First-principles data

compound	space group	case	theory	remark	result
monoclinic hafnia	P2₁/c, #14	zirconium on the hafnium site complexed with a hydrogen interstitial defect, total spin moment of 0 μB in the +1 charge state and 1 μB in the 0 charge state	DD-r2SCAN	one charge is never the lowest (negative U); from an extrapolated curve; such barriers missed their lab check, and real ones can be far lower	ΔEb for electron capture, q = +1 (classical, from potential energy curves along the configuration coordinate) 0.00 eV; Marcus barrier for electron capture in charge state +1 0.00 eV
wurtzite gallium(III) nitride	-	calcium on the gallium site, total spin moment of 1 μB in the 0 charge state and 0 μB in the -1 charge state	r²SCAN	from an extrapolated curve; such barriers missed their lab check, and real ones can be far lower	classical activation energy for hole capture at charge -1, from the CC diagram 0.00 eV; activation barrier for capture of a hole at charge -1, Marcus model 0.00 eV
IGZO	P2/m, #10	platinum on the gallium site, ordered cations, spin moment of 1 μB in the 0 charge state and 0 μB in the -1 charge state	r²SCAN	from an extrapolated curve; such barriers missed their lab check, and real ones can be far lower	classical activation energy for hole capture at charge -1, from the CC diagram 0.08 eV
beta-Si3N4	P63/m	N on Si's site, net spin 0 μB at charge -1 and 1 μB at charge -2	r²SCAN	such barriers missed their lab check, and real ones can be far lower	ΔEb for electron capture, q = -1 (classical, from potential energy curves along the configuration coordinate) 1.23 eV; Marcus barrier for electron capture in charge state -1 0.71 eV; classical activation energy for hole capture at charge -2, from the CC diagram 0.82 eV; activation barrier for capture of a hole at charge -2, Marcus model 0.56 eV
c-silicon	-	antimony–vacancy pair, total spin moment of 1 μB in the 0 charge state and 0 μB in the -1 charge state, with a metastable structure in the 0 charge state	HSE	the spin is unsure; may be a broken-symmetry spin state; it has rearranged away from the named sites; a lower electronic state was found; a real capture probably passes through an excited state; one vibration describes it poorly; such barriers missed their lab check, and real ones can be far lower	ΔEb for electron capture, q = 0 (classical, from potential energy curves along the configuration coordinate) 0.11 eV